Computed values

monoclinic RuAuF₇ (C2/c); r2SCAN+rVV10; net magnetization: 0.00 μB per atom
orthorhombic Sc₃Si₄Bi₃ (Pmmm); r2SCAN+rVV10; calculated density: 6.82 g/cm³; ΔE vs. competing phases: 142 meV per atom; cohesive energy of the solid: 4.35 eV/atom; Fermi-level density of states: 0.44 per eV per atom